| Formula | Symmetry | Case | Functional | Remark | Top optical phonon [cm-1] |
|---|---|---|---|---|---|
| iron monoaluminide | Pm-3m | - | SevenNet-l3i5 (machine-learned potential) | without LO-TO splitting | 338 |
| Ga2NAs | P-4m2 | +3% shear strain between [110] and [001] | PET-OMat-S (machine-learned potential) | without LO-TO splitting | 484 |